Calculated properties

r²SCAN run on amorphous InGaZnO4 of low density (5.53 g/cm³), O atom (bonded to 1 Ga and 2 Zn at 1.84 to 1.91 Å) (the higher in coupling of 2 such), defect-free, quenched sample 3 (remark: such values missed their lab check; a learned potential made the glass) finished: ¹⁷O quadrupole coupling constant (C_Q) = 5.06 MHz, electric-field-gradient (EFG) asymmetry η = 0.42